Simulation summary

formula; symmetry; system; method; remark; result
monoclinic molybdenum sesquisulfide; P21/m; (20-1)-oriented surface, S termination above half a layer of S and Mo and, on the other side, Mo termination above half a layer of S, S and 2 S; r2SCAN; -; "average surface energy 0.60 J m-2; mean direction-averaged surface stress (tensile positive) 0.2 N/m"
pseudobrookite magnesium dititanate; -; Mg self-interstitial (Mg_i), in the growth that favours it most; r2SCAN with HSE06 band edges; further charges may be stable; defect formation energy at mid-gap -1.69 eV
orthorhombic BaVO2(SeO3)F; Pbca; (100)-oriented surface, O termination above V, from the bulk band edges; HSE06; -; electron affinity 3.42 eV
cubic Co3SnB; Pm-3m; (110)-oriented surface, CoSnB termination above 2 Co; r2SCAN; -; work function Φ 4.78 eV
NaBS2; R-3c; S vacancy, site 18e at 0.24 0 0.25; r2SCAN with HSE06 band edges; further charges may be stable; "(1+/2+) charge transition level above the VBM 0.29 eV; (1+/2+) charge transition level below the CBM 3.21 eV; (0/1+) charge transition level above the VBM 1.86 eV; (0/1+) charge transition level below the CBM 1.64 eV; (1-/0) charge transition level above the VBM 3.33 eV; (1-/0) charge transition level below the CBM 0.17 eV"
orthorhombic Al2HfO5; Cmcm; (010)-oriented surface, 2 O termination above 2 Al; r2SCAN; -; surface energy per unit area 1.43 J m-2
orthorhombic BaSm2CoO5; Immm; (100)-oriented surface, BaSm2CoO5 termination above BaSm2CoO5; r2SCAN+U; 4f levels left out; calculated band gap at the surface 2.06 eV
chalcopyrite CaGeN2; -; (100)-oriented surface, N termination above half a layer of N and Ca2Ge2, from the bulk band edges; r2SCAN; -; electron affinity 1.57 eV
trigonal ordered Cd0.5Zn0.5Te; P3m1; Te-site N (N_Te), site 1b at 1/3 2/3 0.85; HSE06; -; "(1-/0) charge transition level above the VBM 0.08 eV; (1-/0) charge transition level below the CBM 1.61 eV"
cubic Mg6GeO8; Fm-3m; O self-interstitial (O_i); HSE06; -; "(1+/2+) charge transition level above the VBM 0.85 eV; (1+/2+) charge transition level below the CBM 5.33 eV; (0/1+) charge transition level above the VBM 1.37 eV; (0/1+) charge transition level below the CBM 4.81 eV; (1-/0) charge transition level above the VBM 4.60 eV; (1-/0) charge transition level below the CBM 1.58 eV"
cesium bismuth bromide perovskite; -; Bi-site Sn (Sn_Bi), in the growth that favours it most; r2SCAN+rVV10 with HSE06 band edges; -; "formation energy (charge +1, Fermi level at VBM) -0.81 eV; formation energy (charge 0, Fermi level at VBM) 0.20 eV; formation energy (charge -1, Fermi level at VBM) 2.05 eV"
orthorhombic Cu2ZnGeSe2S2; Fmm2; (111)-oriented surface, half a layer of Zn termination above Se, from the bulk band edges; HSE06; -; IP 5.22 eV